GaAl3P4 (space group No. 215), Ni_Ga, ordered alloy by DD-RSH-CAM (remark: this method missed its lab check on levels) => emission width at 300 K (electron capture at charge 0) 0.25 eV